Computed values

Q: What does r²SCAN+rVV10 with HSE06 band edges give for LaOI/WSi2N4 bilayer (remark: this method failed a lab check: barrier for holes)?
A: The VBO (WSi2N4 − LaOI) is 1.30 eV.

Q: What does r²SCAN+rVV10 with HSE06 band edges give for SnO/HgI2 bilayer (remark: this method failed a lab check: barrier for holes)?
A: The VBO (HgI2 − SnO) is -0.282 eV.

Q: What does r²SCAN+rVV10 with HSE06 band edges give for LaOI/Bi2Se3 bilayer (remark: this method failed a lab check: barrier for holes)?
A: The VBO (Bi2Se3 − LaOI) is 0.685 eV.

Task: estimate the r²SCAN+rVV10 with HSE06 band edges result for PtTeS/SnSb2Te4 bilayer (remark: unreliable, as it has next to no gap; this method failed a lab check: barrier for holes).
Answer: VBO (SnSb2Te4 − PtTeS) 0.895 eV

Task: estimate the r²SCAN+rVV10 with HSE06 band edges result for MoSeTe on Mo0.75W0.25S2 (remark: this method failed a lab check: barrier for holes).
Answer: VBO (Mo0.75W0.25S2 − MoSeTe) -1.10 eV

Q: What does r²SCAN+rVV10 with HSE06 band edges give for HfSeS/HfSe2 bilayer (remark: this method failed a lab check: barrier for holes)?
A: The VBO (HfSe2 − HfSeS) is 0.259 eV.

Q: What does r²SCAN+rVV10 with HSE06 band edges give for ZrSe2 on PtTe2 (remark: unreliable, as it has next to no gap; this method failed a lab check: barrier for holes)?
A: The VBO (PtTe2 − ZrSe2) is 1.17 eV.

Q: What does r²SCAN+rVV10 with HSE06 band edges give for In2Se3-up/PbI2 bilayer (remark: this method failed a lab check: barrier for holes)?
A: The VBO (PbI2 − In2Se3-up) is 0.0590 eV.

Task: estimate the r²SCAN+rVV10 with HSE06 band edges result for Mo0.75W0.25Te2 on PtSeTe (remark: this method failed a lab check: barrier for holes).
Answer: VBO (PtSeTe − Mo0.75W0.25Te2) 0.226 eV

Task: estimate the r²SCAN+rVV10 with HSE06 band edges result for ZrS3 on ZrS2 (remark: this method failed a lab check: barrier for holes).
Answer: VBO (ZrS2 − ZrS3) -0.346 eV

Task: estimate the r²SCAN+rVV10 with HSE06 band edges result for LaOBr/PtSe2 bilayer (remark: this method failed a lab check: barrier for holes).
Answer: VBO (PtSe2 − LaOBr) 2.08 eV

Q: What does r²SCAN+rVV10 with HSE06 band edges give for SnSe/PtTeS bilayer (remark: unreliable, as it has next to no gap; this method failed a lab check: barrier for holes)?
A: The VBO (PtTeS − SnSe) is -0.974 eV.

Task: estimate the r²SCAN+rVV10 with HSE06 band edges result for HfNI on CdI2 (remark: this method failed a lab check: barrier for holes).
Answer: VBO (CdI2 − HfNI) -1.45 eV

Task: estimate the r²SCAN+rVV10 with HSE06 band edges result for PdS2/MoSeTe bilayer (remark: this method failed a lab check: barrier for holes).
Answer: VBO (MoSeTe − PdS2) 1.16 eV

Task: estimate the r²SCAN+rVV10 with HSE06 band edges result for WTeSe/MgAl2Se4 bilayer (remark: this method failed a lab check: barrier for holes).
Answer: VBO (MgAl2Se4 − WTeSe) 0.0107 eV

Q: What does r²SCAN+rVV10 with HSE06 band edges give for PbO/PtTe2 bilayer (remark: this method failed a lab check: barrier for holes)?
A: The VBO (PtTe2 − PbO) is 1.07 eV.